Computed values

| Crystal | Space group | System | Theory | Remark | Result |
|---|---|---|---|---|---|
| monoclinic SnGeSi4 | Cm | - | MACE-MPA-0 (machine-learned potential) | - | lowest zone-center optical phonon frequency (negative if imaginary) 39.37 cm-1 |
| niobium ditelluride | - | isolated sheet | CHGNet 0.3.0 (machine-learned potential) | - | lowest zone-center optical phonon frequency (negative if imaginary) 71.50 cm-1 |
| trigonal Zn6SeS2Te3 | P31m | +1.6% biaxial strain in the (0001) plane, other dimensions held | PET-OMat-S (machine-learned potential) | - | lowest zone-center optical phonon frequency (negative if imaginary) 47.63 cm-1 |
| monoclinic NbTiN2 | P2/m | - | PET-OMat-S (machine-learned potential) | - | lowest zone-center optical phonon frequency (negative if imaginary) -85.00 cm-1 |
| epsilon-FeSi | P213 | - | DFT (PBE) | - | lowest zone-center optical phonon frequency (negative if imaginary) 209.2 cm-1 |
| orthorhombic AlInScN3 | Imm2 | - | PET-OMat-S+D3(BJ) (machine-learned potential) | - | lowest zone-center optical phonon frequency (negative if imaginary) -124.9 cm-1 |
| trigonal Ti3SrBa2O9 | P3m1 | - | rigid-ion Morse (force field) | doubtful | lowest zone-center optical phonon frequency (negative if imaginary) 119.7 cm-1 |
| SnOS | P213 | - | DFT (LDA) | - | lowest zone-center optical phonon frequency (negative if imaginary) 104.5 cm-1 |
| Ni2GeSi | Pmc21 | - | PET-OMat-S (machine-learned potential) | - | lowest zone-center optical phonon frequency (negative if imaginary) 122.0 cm-1 |
| tantalum disulfide | - | isolated sheet | DFT (PBE) | - | lowest zone-center optical phonon frequency (negative if imaginary) 217.9 cm-1 |
| Co2NiSi6 | I4/mmm | - | MACE-MPA-0 (machine-learned potential) | - | lowest zone-center optical phonon frequency (negative if imaginary) 137.8 cm-1 |
| tetragonal TiZrBa2O6 | P4mm | started as P4mm | DFT (PBEsol) | - | lowest zone-center optical phonon frequency (negative if imaginary) 90.02 cm-1; orientationally averaged electronic relative permittivity εr,∞ 5.364; polarization-averaged long-wavelength refractive index 2.316; double refraction (ne − no) -0.089 |
| tetragonal In3PAs2 | I-4m2 | - | DFT (PBE) | - | lowest zone-center optical phonon frequency (negative if imaginary) 49.86 cm-1 |
| rhombohedral Sn3ZrS8 | R-3m | +0.8% uniaxial strain along [0001] | PET-OMat-S (machine-learned potential) | - | lowest zone-center optical phonon frequency (negative if imaginary) 26.46 cm-1 |
| cubic barium titanate | - | -2% biaxial strain in the (001) plane | rigid-ion Morse (force field) | - | lowest zone-center optical phonon frequency (negative if imaginary) 195.1 cm-1 |
| trigonal AlGaNP | P3m1 | - | SevenNet-l3i5 (machine-learned potential) | - | lowest zone-center optical phonon frequency (negative if imaginary) 70.91 cm-1 |
| cubic CuIn2 | Fm-3m | +0.8% uniaxial strain along [001] | DFT (LDA) | - | lowest zone-center optical phonon frequency (negative if imaginary) 122.4 cm-1 |
| orthorhombic titanium orthosilicate | Cmmm | +2% biaxial strain in the (001) plane | MACE-MPA-0+D3(BJ) (machine-learned potential) | - | lowest zone-center optical phonon frequency (negative if imaginary) 175.9 cm-1 |
| rhombohedral ordered Mg0.5Zn0.5O | R-3m | +1% uniaxial strain along [1-100] | rigid-ion Morse (force field) | - | lowest zone-center optical phonon frequency (negative if imaginary) 187.7 cm-1 |
| tetragonal ZnBa2N2 | I4/mmm | -3% biaxial strain in the (100) plane | DFT (PBEsol) | doubtful | lowest zone-center optical phonon frequency (negative if imaginary) 40.03 cm-1 |
| rhombohedral Ba2PCl | R-3m | -0.8% uniaxial strain along [11-20] | DFT (PBEsol) | - | lowest zone-center optical phonon frequency (negative if imaginary) 74.55 cm-1 |
| orthorhombic VThB4 | Cmmm | - | SevenNet-0 (machine-learned potential) | - | lowest zone-center optical phonon frequency (negative if imaginary) 80.49 cm-1 |
| Zn2SSe | Pmn21 | - | DFT (PBEsol) | - | lowest zone-center optical phonon frequency (negative if imaginary) 48.60 cm-1; orientationally averaged electronic relative permittivity εr,∞ 6.621; polarization-averaged long-wavelength refractive index 2.573 |
| trigonal lanthanum lutetium oxide | P3m1 | +2.25% shear strain between [0001] and [1-100] | DFT (PBE) | - | lowest zone-center optical phonon frequency (negative if imaginary) 92.44 cm-1; orientationally averaged electronic relative permittivity εr,∞ 4.500 |